We ran r²SCAN on HSE06 geometries on N on B's site next to interstitial H in h-BN (P63/mmc) (at the measured lattice, charge -2, spin 1/2, about C1 symmetry, nucleus: B with 4 N at 1.48 to 1.51 Å, 1.5 Å from the atom with the most spin) (remark: in a test radical the isotropic part was over 25% off the all-electron value) and found that its ¹¹B isotropic HFCC is -14.6 MHz and its axial part b of the boron-11 hyperfine tensor (where A∥ = a + 2b) is 2.25 MHz.
When substitutional boron on the silicon site next to substitutional beryllium on the silicon site (BSi–BeSi) in 4H-SiC (P6_3mc) (4H polytype, charge 0, spin 1/2, on the hexagonal site of Si and the hexagonal site of Si, about C1 symmetry, nucleus: B with 4 C at 1.60 to 1.91 Å, part of the defect, 3.54 Å from the atom with the most spin) is calculated with HSE06 (remark: the cell is far too small for this state; in a test radical the isotropic part was over 25% off the all-electron value), the ¹¹B isotropic HFCC is -3.10 MHz and the axial part b of the boron-11 hyperfine tensor (where A∥ = a + 2b) is 0.49 MHz.
When B on Si's site next to P on Si's site in Si2N2O (Cmc21) (charge -1, spin 1/2, about C1 symmetry, nucleus: B with 1 O at 1.47 Å and 3 N at 1.57 to 1.59 Å, part of the defect, 3.03 Å from the atom with the most spin) is calculated with r²SCAN on HSE06 geometries (remark: this charge is never the stable one; in a test radical the isotropic part was over 25% off the all-electron value), the ¹¹B isotropic HFCC is 79.5 MHz and the axial part b of the boron-11 hyperfine tensor (where A∥ = a + 2b) is 6.52 MHz.
When substitutional boron on the silicon site next to substitutional fluorine on the oxygen site (BSi–FO) in zircon-type HfSiO4 (charge +1, spin 1/2, about Cs symmetry, nucleus: B with 3 O at 1.35 to 1.43 Å, part of the defect, 1.43 Å from the atom with the most spin) is calculated with DD-PBE0 on HSE06 geometries, the ¹¹B isotropic HFCC is -28.7 MHz, the axial part b of the boron-11 hyperfine tensor (where A∥ = a + 2b) is 4.51 MHz, the C_Q(¹¹B) is 3.27 MHz and the Voronoi spin population of the atom is -0.018 electrons.
We ran r²SCAN on HSE06 geometries on a substitutional boron atom next to a substitutional nitrogen atom (BC–NC) in C (Fd-3m) (charge -1, spin 1/2, about Cs symmetry, nucleus: B with 1 N at 1.52 Å and 3 C at 1.57 to 1.59 Å, part of the defect, 2.73 Å from the atom with the most spin) (remark: in a test radical the isotropic part was over 25% off the all-electron value) and found that its ¹¹B isotropic HFCC is -3.11 MHz and its axial part b of the boron-11 hyperfine tensor (where A∥ = a + 2b) is 1.35 MHz.
We ran PBEsol on HSE06 geometries on substitutional boron on the silicon site next to the sodium interstitial (B_Si–Na_i) in α-quartz SiO2 (charge +1, spin 1/2, about C1 symmetry, nucleus: B with 3 O at 1.35 to 1.39 Å, part of the defect, 2.57 Å from the atom with the most spin) (remark: not fully relaxed) and found that its ¹¹B isotropic HFCC is -0.71 MHz, its axial part b of the boron-11 hyperfine tensor (where A∥ = a + 2b) is 0.90 MHz, its C_Q(¹¹B) is 3.07 MHz and its Voronoi spin population of the atom is -0.002 electrons.
We ran HSE06 on substitutional boron on the gallium site next to substitutional iron on the gallium site (BGa–FeGa) in wurtzite GaN (charge +1, spin 3, about C1 symmetry, nucleus: B with 3 N at 1.52 to 1.53 Å, part of the defect, 3.16 Å from the atom with the most spin) (remark: a state with opposed spins is lower; not HSE06's ground state; in a test radical the isotropic part was over 25% off the all-electron value) and found that its ¹¹B isotropic HFCC is 1.14 MHz and its axial part b of the boron-11 hyperfine tensor (where A∥ = a + 2b) is 0.61 MHz.